AlSb [F-43m], Pt on Al's site by r2SCAN+rVV10 (remark: this charge state isn't settled) -> platinum Bader net charge at a total defect charge of -1 -0.82 e